First-principles data

rev-vdW-DF2 gives the PtSe2(1L)/Ga2Se3(1L) stack (polar Ga2Se3, α-In2Se3 prototype) (1×1 on 1×1 cells, the polar layer strained to fit, as the polar layer's dipole switches from away from PtSe2 to toward it) (remark: not checked against measurements; sensitive to the choice of valence shells) a change in energy of 1.98 meV/Å². optB86b-vdW gives the ZrSe2(1L)/In2S3(1L) stack (polar In2S3, α-In2Se3 prototype) (1×1 on 1×1 cells, the polar layer strained to fit, as the polar layer's dipole switches from away from ZrSe2 to toward it) (remark: not checked against measurements; rough, as the gap is nearly or fully closed; sensitive to the choice of valence shells) a change in energy of 0.79 meV/Å².